CuAl₃ in I4/mmm, #139, mercury-on-aluminum substitution (Hg(Al)) (site 1 of 2), substituted fraction x = 1/24 | DFT-HSE06 | substitution energy 0.38 eV
ordered Sn₀.₂₅Si₀.₂₅Ge₀.₅ in P4̄m2, #115, lead-on-silicon substitution (Pb(Si)) (site 1 of 2), substituted fraction x = 1/8 | DFT-r2SCAN | lattice constant a 4.153 Å | lattice constant c 23.57 Å | mean distance from the doped site to its 4 nearest neighbours 2.676 Å | change in volume per atom 2.347 %
fluorite protactinium(IV) oxide | DFT-PBEsol | calculated band gap 0.00 eV
Zr₃Hf₃GeSi₂ in P6̄2m, #189 | PET-MAD-S 1.6 (machine-learned potential) | bulk modulus 120 GPa